{"formula": "In3Ga3Se2Te4", "sg": "Cm, #8", "case": "2D sheet, 2 monolayers", "xc": "r2SCAN+D3(BJ)", "remark": "doubtful", "E_vac − E_VBM [eV]": 5.3}